DFT results

[PBE] InGaPSb (R3m), (11-20) surface, 4.3 Å film: electron affinity = 3.66 eV
[LDA] ordered In0.75Ga0.25Se (Cm), freestanding sheet, 1-layer (remark: doubtful): electron affinity = 4.45 eV
[PBE] ordered Ga0.6Al0.4P0.6As0.4 (R3m), (11-20) facet, film thickness 3.9 Å: electron affinity = 3.84 eV
[PBEsol] ordered LiTa0.5Nb0.5O3 (R-3), (11-20) facet, film thickness 7.8 Å: electron affinity = 4.20 eV
[PBE] CdCl2 (R-3m), sheet, 2 layers: electron affinity = 4.25 eV
[LDA] In3P2As (Imm2), (010) facet, film thickness 18.9 Å: electron affinity = 4.67 eV
[rev-vdW-DF2] Sb4S3Se3 (Pmc21), sheet, 1 layer (remark: doubtful): electron affinity = 4.66 eV
[optB88-vdW] GeSb2Se2Te2 (R3m), freestanding sheet, N = 2 layers (remark: doubtful): electron affinity = 4.78 eV
[PBE] InAlNSb (P3m1), (11-20) facet, film thickness 3.9 Å: electron affinity = 3.66 eV
[PBE] ZrO2 (zirconium oxide), (100)-oriented slab, ~8 Å thick: electron affinity = 3.82 eV
[RPBE] 1T-tin(IV) selenide (P-3m1), freestanding sheet, N = 4 layers: electron affinity = 5.14 eV; vs experimental value: SnSe2 (P-3m1): electron affinity 5.18 eV (n-type)
[r2SCAN] YNbO4 (yttrium orthoniobate) (P2_1), (100) facet, film thickness 5.1 Å (remark: doubtful): electron affinity = 3.81 eV
[PBEsol] ordered In0.5Al0.5N (R3m), (11-20) facet, film thickness 5.0 Å: electron affinity = 4.45 eV
[optB88-vdW] Bi2PV3C6, freestanding sheet (remark: doubtful): electron affinity = 5.48 eV
[PBE0@PBE] ordered Ca0.5Sr0.5O2 (I422), (100) facet, film thickness 12.1 Å: electron affinity = 0.70 eV
[r2SCAN] AlBN2 (R3m), (11-20) facet, film thickness 7.2 Å: electron affinity = 2.71 eV
[PBE+D3(BJ)] MgZnSe2 (R3m), (11-20) surface, 8.2 Å film: electron affinity = 3.67 eV
[BLYP] Bi3SbS6, freestanding sheet (remark: doubtful): electron affinity = 4.11 eV
[LDA] SnPtS2TeSe, freestanding sheet: electron affinity = 4.85 eV
[HSE06@PBE] matlockite-type PbFBr, (100) facet, film thickness 6.2 Å: electron affinity = 3.00 eV
[LDA] MoWS4 (Cm), sheet, 3 layers (remark: doubtful): electron affinity = 4.40 eV
[HSE06] zinc-blende indium(III) antimonide, (110) facet, film thickness 13.8 Å: electron affinity = 3.70 eV; vs experimental value: electron affinity 4.59 eV (single crystal, (110) face, photoelectric threshold minus gap)
[PBE] monoclinic lithium metazirconate (C2/c), (010) facet, film thickness 4.5 Å: electron affinity = 2.96 eV
[r2SCAN] antifluorite lithium sulphide (Fm-3m), (111) facet, film thickness 6.6 Å: electron affinity = 0.79 eV
[revPBE] B2NP (R3m), (11-20) facet, film thickness 7.3 Å: electron affinity = 4.74 eV
[rev-vdW-DF2] zinc-blende gallium(III) arsenide, (110) facet, film thickness 16.1 Å: electron affinity = 4.29 eV; vs experimental value: electron affinity 4.07 eV (single crystal, (110) face, photoelectric threshold minus gap)
[r2SCAN] ZrSnS4 (P2/m), sheet, 3 layers: electron affinity = 6.42 eV
[HSE06@PBE] LiGaS2 (I-42d), (110) surface, 4.0 Å film: electron affinity = 3.04 eV
[PBEsol] HfS2 (hafnium disulphide), freestanding sheet: electron affinity = 5.21 eV
[PBE+D3] Sb2SSeTe (R3m), sheet, 1 layer (remark: doubtful): electron affinity = 5.03 eV
[r2SCAN] WSSe (P-3m1), sheet, 3 layers (remark: doubtful): electron affinity = 4.32 eV
[HSE06@PBE] ordered W0.5Mo0.5Se0.5STe0.5, freestanding sheet (remark: doubtful): electron affinity = 4.13 eV